Calculated properties

Compound, Symmetry, System, Functional, Remark, Result
clean Si(001)-2×1, -, "reaction Ge2H6(g) → Ge2H5* + H* (dissociative adsorption) at the two atoms of one dimer (bare Ge and bare Ge), 2.36 nm² cell", transition-state theory on r2SCAN+rVV10, this method missed its lab check on barriers; a barrierless path may exist, "log₁₀ of the first-order rate constant for reaction from the adsorbed state, in s⁻¹, at 400 °C 7.6; log₁₀ of the first-order rate constant for reaction from the adsorbed state, in s⁻¹, at 600 °C 8.6"
reaction AlH(Me-amd)* → Al(Me-amd)* + H* on Al/Cu-terminated η2-CuAl(001) (axes b < c < a), -, "Me-amd: N,N'-dimethylacetamidinate", r2SCAN+rVV10//rev-vdW-DF2, "the same calculation in rev-vdW-DF2 missed its lab check; the barrier may be too low, as DFT didn't follow the whole path", "ETS − EIS, with the adsorbed reactant as initial state 1.34 eV"
galena (PbS), No. 225, Ge_S center, DFT-HSE06, a lower state may be missing; this method missed its lab check on levels, "ZPL position for electron capture by a center of charge -1 0.64 eV; Franck–Condon shift for electron capture at charge -1 0.20 eV; average phonon energy for electron capture in charge state -1 16 meV; lower-bound estimate of the Huang–Rhys parameter S for electron trapping in charge state -1 13.0; configuration-coordinate crossing-point barrier for electron capture by the -1 charge state 0.24 eV; free-to-bound emission peak (radiative electron capture, initial q = -1) 0.44 eV"
gaseous C2HF5, -, name: pentafluoroethane, binary-encounter-Bethe (BEB) theory on G0W0 levels//ωB97X-D3(BJ), not checked against measurements, total cross section for ionization by electron impact at 200 eV 8.37 Å²; total cross section for ionization by electron impact at 500 eV 5.61 Å²; total cross section for ionization by electron impact at 1000 eV 3.59 Å²
bulk CuCl, F-43m, etch reaction CuCl(s) + C2H6(g) → Cu(C2H5)(g) + HCl(g), rev-vdW-DF2//r2SCAN+rVV10, only r2SCAN+rVV10 has a lab check's verdict, overall energy of reaction per atom etched 3.46 eV
"gallium zinc oxide (amorphous, 1 Ga per 1 Zn)", -, "O atom (of a hydroxyl; neighbours Ga at 1.98 Å (which has 5 O), Zn at 1.98 Å (4 O), Zn at 2.00 Å (4 O); H at 1.019 Å; 1.02 Å from the defect) at interstitial H (charge +1; as a hydroxyl; nearest metals Zn at 2.3 Å, Ga at 2.3 Å, Zn at 2.4 Å, Ga at 2.6 Å and Ga at 2.6 Å)", LAK on r2SCAN geometries, such values missed their lab check; a learned potential made the glass, C_Q(¹⁷O) -3.17 MHz; asymmetry parameter η of the electric field gradient tensor 0.17
reaction cyclo[CH2CHCHCHCHCH]* → C6H6* + H* on Mo/Si-terminated tetragonal MoSi2(110), -, -, rev-vdW-DF2, not checked against measurements, "energy change of the surface reaction, each species adsorbed on its own 0.17 eV"
wurtzite AlN, No. 186, "Cd_Al center, charge 0, spin 1/2, about C3v symmetry, nucleus: Al with 4 N at 1.89 to 1.90 Å, 2.8 Å from the atom with the most spin", r2SCAN on HSE06 geometries, the isotropic part lacks core polarization, isotropic component of the aluminum-27 hyperfine interaction 4.60 MHz; axial part b of the aluminum-27 hyperfine interaction (A∥ = A_iso + 2b) 0.33 MHz
α-cristobalite SiO2(101) with 4.9 single silanols per nm², -, "band of the torsion of CH3 bonded to C (one mode per cell) at the reacting site after the step O-H* + Si(nPr)Cl3 → O-Si(nPr)Cl2* + HCl, 1.6 nm² cell", r2SCAN+rVV10, "not checked against measurements; the product may have lower forms; less sure, as it couples to atoms that were held", IR band intensity per simulation cell (electric field along the surface normal) 0.1 km/mol
Pt(111)/monoclinic HfO2(010)/Pt(111) stack, -, Hf atom (bonded to 7 O at 2.03 to 2.57 Å; bonded to the added O; 2.9 Å into the monoclinic HfO2(010) from the electrode's outer plane) at interstitial O (1.9 Å into the monoclinic HfO2(010) from the electrode's outer plane) in a stack, PBEsol ΔSCF on r2SCAN geometries, atoms' shifts narrowly missed their lab check; one small model of the interface; the frozen core made Hf's shifts 21% too large in test molecules, "XPS binding-energy shift of Hf 4f from the same atom's defect-free value -0.20 eV; Hf 4f chemical shift due to initial-state effects, relative to the same atom in the defect-free system -0.33 eV; final-state (screening) contribution to the Hf 4f binding energy shift relative to the same atom in the defect-free structure 0.13 eV"
"indium gallium oxide (amorphous, 1 In per 5 Ga)", -, "Ga atom (neighbours O at 1.82, 1.87 and 1.91 Å; nearest metal Ga at 2.85 Å; 2.47 Å from the defect) with the most spin in its sphere at an O vacancy holding one H (charge 0; as H on metal; the missing O was bonded to 3 Ga; nearest metals Ga at 1.9 Å, Ga at 1.9 Å, Ga at 2.5 Å, Ga at 3.3 Å and Ga at 3.5 Å)", LAK on r2SCAN geometries, a learned potential made the glass; this form is never the stable one in HSE06, s-orbital spin population in the atom's PAW sphere 0.122 electrons; p component of the local spin magnetization in the PAW sphere 0.112 electrons; d spin density integrated over the atom's PAW sphere 0.012 electrons
amorphous InGaZnO_x (In/Ga/Zn molar ratio 2/3/1), -, "O atom (bonded to 1 In, 1 Ga and 1 Zn; 2.93 Å from the defect) at interstitial H (charge -1; as a hydroxyl; nearest metals Ga at 2.3 Å, Ga at 2.4 Å, In at 2.7 Å, In at 2.8 Å and In at 3.0 Å)", HSE06 on r2SCAN geometries, "such values missed their lab check; a learned potential made the glass; metals trap two of the electrons, and in HSE06 such forms are almost never as stable as charge +1; includes a lasting rearrangement of the glass", C_Q(¹⁷O) 5.17 MHz
gaseous P(SMe)3, -, name: tris(methanethiolato)phosphine, G0W0@ωB97X-D3(BJ)//ωB97X-D3(BJ), -, "negative of the energy of occupied level 7 relative to vacuum, counted from the highest, degenerate levels grouped 12.6 eV; negative of the energy of occupied level 8 relative to vacuum, counted from the highest, degenerate levels grouped 14.0 eV; negative of the energy of occupied level 9 relative to vacuum, counted from the highest, degenerate levels grouped 14.7 eV; negative of the energy of occupied level 10 relative to vacuum, counted from the highest, degenerate levels grouped 15.2 eV; negative of the energy of occupied level 11 relative to vacuum, counted from the highest, degenerate levels grouped 17.2 eV"
isolated W atom on Rh(111) precovered with 1/4 monolayer of N, -, -, RPBE, the same calculation in r2SCAN+rVV10 missed its lab check on metal adatoms; the added element's arrangement is assumed, "adatom adsorption energy, E_ads = E(slab+atom) − E(slab) − E(atom) -7.236 eV"
GaSb(110) clean surface, -, "reaction H2S(g) → SH* + H* (dissociative adsorption; SH goes to the Ga atom and H to the Sb atom) at two bonded surface atoms (bare Ga and bare Sb), surface supercell of 1.58 nm²", r2SCAN+rVV10, -, zero-point energy correction to the activation energy from the adsorbed state -0.10 eV; ZPE(TS) − ZPE(separated reactants) -0.03 eV; ZPE correction to the adsorption energy of the unreacted adsorbed state 0.07 eV; difference in zero-point energy between the product and the separated reactants (product minus reactants) 0.02 eV
"Ge(110), with one H on each top Ge atom", -, "etch step (*Ge)(*GeH)2Ge• + BCl3(g) → (*Ge)(*GeH)2GeCl + BCl2(g) (the dangling bond taking Cl from BCl3), 1.36 nm² cell", rev-vdW-DF2//r2SCAN+rVV10, not checked against measurements, initial-state adsorption energy Ead (negative for binding) -0.32 eV; overall reaction energy (isolated reactants to isolated products) 1.36 eV